Computed values

- Ag6InSb (space group P4/mmm), neutral Sb vacancy, 32-atom cell: DFT-HSE06 electronic density of states near the Fermi level (within about 0.4 eV) 0.232 states/eV per atom
- tetragonal Sc3ZnGa2 (space group P4/mmm), neutral missing gallium atom, 24 atoms per supercell: DFT-HSE06 electronic density of states near the Fermi level (within about 0.4 eV) 0.475 states/eV per atom
- orthorhombic VCrB2 (space group Amm2), neutral missing vanadium atom, 28 atoms per supercell: DFT-HSE06 electronic density of states near the Fermi level (within about 0.4 eV) 0.268 states/eV per atom
- tetragonal Au5InGe (space group P4/mmm), neutral interstitial boron, 28 atoms per supercell: GAM electronic density of states near the Fermi level (within about 0.4 eV) 0.313 states/eV per atom
- tetragonal La3TiPd12 (space group P4/mmm): AM05 electronic density of states near the Fermi level (within about 0.4 eV) 0.305 states/eV per atom
- monoclinic Si6CGe5 (space group Pm), hydrogen-on-germanium substitution (site 2 of 5), 1-in-20 replacement: GFN1-xTB (tight binding) electronic density of states near the Fermi level (within about 0.4 eV) 0.166 states/eV per atom
- InBPAs (space group Pmm2), neutral In-on-P antisite, 32-atom cell: DFT-HSE06 electronic density of states near the Fermi level (within about 0.4 eV) 0.061 states/eV per atom
- trigonal Co5NiCu4 (space group P3m1): DFT-PBEsol electronic density of states near the Fermi level (within about 0.4 eV) 0.937 states/eV per atom, spin polarisation of the electronic states near the Fermi level -56.59 %, largest atomic spin magnetic moment 1.607 μB
- hexagonal MgYAu2 (space group P63/mmc), silver-on-magnesium substitution, 1-in-8 replacement: SCAN+rVV10 electronic density of states near the Fermi level (within about 0.4 eV) 0.491 states/eV per atom
- AlB2-type TaB2, hafnium-on-tantalum substitution, 1-in-8 replacement: DFT-r2SCAN electronic density of states near the Fermi level (within about 0.4 eV) 0.294 states/eV per atom
- pyrochlore Y2Ir2O7, sulfur-on-oxygen substitution (next to 2 Ir), 1-in-28 replacement: DFT-PBEsol electronic density of states near the Fermi level (within about 0.4 eV) 0.438 states/eV per atom
- hexagonal Y6PtIn2 (space group P-62m), neutral native platinum interstitial, 27 atoms per supercell: HISS electronic density of states near the Fermi level (within about 0.4 eV) 0.746 states/eV per atom